Computed values

Task: estimate the r²SCAN result for an isolated Mn impurity in zirconium iron phosphide (ZrFe4P2) (space group P4_2/mnm) (remark: it replaces Fe; with a chemical potential of -0.03 eV for the replaced atom).
Answer: enthalpy of solution from the pure element 0.09 eV

Q: What does r²SCAN give for an isolated Ni impurity in CsCl-type RuSi (remark: it replaces Si; with a chemical potential of -1.3 eV for the replaced atom)?
A: The enthalpy of solution from the pure element is -0.53 eV.

Task: estimate the r²SCAN result for a dilute Ca solute on Sc's site in ScB12 (space group Fm-3m) (remark: with a chemical potential of -2.95 eV for the replaced atom).
Answer: enthalpy of solution from the pure element -1.96 eV

Q: What does r²SCAN give for an isolated Si impurity in magnesium cobalt rhodium boride (Mg2CoRh5B2) (space group P4/mbm) (remark: it replaces Co; with a chemical potential of -0.5 eV for the replaced atom)?
A: The enthalpy of solution from the pure element is -3.07 eV.

Task: estimate the r2SCAN+rVV10 result for an isolated Al impurity in 3R-NbSe2 (space group R3m) (remark: it replaces Nb; with a chemical potential of -2.66 eV for the replaced atom).
Answer: enthalpy of solution from the pure element -0.40 eV

Q: What does r²SCAN give for a dilute Ge solute in C54 TiSi2 (space group Fddd) (remark: it replaces Si; with a chemical potential of 0.0 eV for the replaced atom)?
A: The enthalpy of solution from the pure element is 0.32 eV.

Q: What does r²SCAN give for an isolated Rh impurity in YCuAl intermetallic (space group P-62m) (remark: it replaces Cu; with a chemical potential of -0.52 eV for the replaced atom)?
A: The enthalpy of solution from the pure element is -1.88 eV.

Task: estimate the r²SCAN result for an isolated Pt impurity in gamma TiAl (remark: it replaces Al; with a chemical potential of -0.74 eV for the replaced atom).
Answer: enthalpy of solution from the pure element -2.22 eV

Q: What does r²SCAN give for an isolated Te impurity in palladium boride (Pd3B) (space group Pnma) (remark: it replaces Pd; with a chemical potential of -0.23 eV for the replaced atom)?
A: The enthalpy of solution from the pure element is 1.11 eV.

Task: estimate the r²SCAN result for a dilute S solute in β-brass (CuZn) (space group Pm-3m) (remark: it replaces Zn; with a chemical potential of -0.18 eV for the replaced atom).
Answer: enthalpy of solution from the pure element 1.08 eV

Q: What does r²SCAN give for an isolated V impurity in hafnium manganese antimonide (HfMnSb2) (space group P-3m1) (remark: it replaces Mn; with a chemical potential of -0.35 eV for the replaced atom)?
A: The enthalpy of solution from the pure element is -0.41 eV.

Task: estimate the r²SCAN result for an isolated Al impurity in NbPd2 intermetallic (space group Immm) (remark: it replaces Pd; with a chemical potential of -0.63 eV for the replaced atom).
Answer: enthalpy of solution from the pure element -0.93 eV

Q: What does r²SCAN give for an isolated Co impurity in barium iridium oxide (Ba2IrO4) (space group I4/mmm) (remark: it replaces Ir; with a chemical potential of -0.37 eV for the replaced atom)?
A: The enthalpy of solution from the pure element is -1.98 eV.

Task: estimate the r²SCAN result for an isolated Au impurity in ThPtGa intermetallic (space group P-62m) (remark: it replaces Ga; with a chemical potential of -0.79 eV for the replaced atom).
Answer: enthalpy of solution from the pure element -0.65 eV

Q: What does r²SCAN give for an isolated Al impurity in Mn (space group P4_132) (remark: it replaces Mn)?
A: The enthalpy of solution from the pure element is -0.77 eV and the volume difference relative to the pure host is -1.9 Å³ per solute atom.

Q: What does r²SCAN give for an isolated Ir impurity in Ce2PtIn8 intermetallic (space group P4/mmm) (remark: it replaces Pt; with a chemical potential of -2.02 eV for the replaced atom)?
A: The enthalpy of solution from the pure element is -1.52 eV.